First-principles data

freestanding (011)-oriented HfO2 thin film 8 cation layers thick, cut from the ferroelectric orthorhombic Pca2_1 phase, spontaneous polarization along c, positive termination takes up 2 OH⁻ and negative termination 2 H⁺, both per 37 Å² | one-shot HSE06 on r2SCAN+rVV10 orbitals and geometries (remark: not checked against measurements; it may have no barrier to the lower form; sensitive to the arrangement of H; only metastable; the k-mesh can miss a band edge) | bulk-referenced electron affinity (positive polarization face) 0.63 eV | EA (bulk band edge, negative polar face) -0.08 eV
freestanding (111)-oriented ZrO2 thin film 5 cation layers thick, cut from the ferroelectric orthorhombic Pca2_1 phase, polar axis along c, under -1.5% biaxial strain, clean surfaces | r2SCAN+rVV10 (remark: not checked against measurements; the k-mesh can miss a band edge) | bulk-referenced electron affinity (positive polarization face) 1.92 eV | EA (bulk band edge, negative polar face) 3.89 eV
a free-standing (011) film of 8 cation layers cut from polar orthorhombic (Pca21) Hf0.5Zr0.5O2, polar axis c, Hf and Zr in alternate planes, with 3 × (O replaced by 2 F) on each face per 37 Å² cell | one-shot HSE06 on r2SCAN+rVV10 orbitals and geometries (remark: not checked against measurements; the k-mesh can miss a band edge) | bulk-referenced electron affinity (positive polarization face) 3.89 eV | EA (bulk band edge, negative polar face) 5.09 eV
free-standing brookite TiO2(010) slab with 7 cation layers, indexed with a = 9.2 Å, b = 5.4 Å, c = 5.1 Å, no adsorbates | one-shot HSE06 on r2SCAN+rVV10 orbitals and geometries (remark: not checked against measurements; one-shot gaps come out too wide in this compound; the k-mesh can miss a band edge) | electron affinity E_vac − EC (bulk EC, avg. of both faces) 3.91 eV
substrate-free film of 6 cation layers cut parallel to (10-10) from a wurtzite-type GaN crystal (P63mc), 2×1 slab, coverage of 1 NH3 per 33 Å² on each face | r2SCAN+rVV10 (remark: not checked against measurements; sensitive to the arrangement of H; the k-mesh can miss a band edge) | electron affinity E_vac − EC (bulk EC, avg. of both faces) 3.12 eV
a free-standing (10-10) film of 6 cation layers cut from wurtzite (P63mc) ZnO, 2×1 cell, bare | r2SCAN+rVV10 (remark: not checked against measurements; the k-mesh can miss a band edge) | electron affinity E_vac − EC (bulk EC, avg. of both faces) 5.06 eV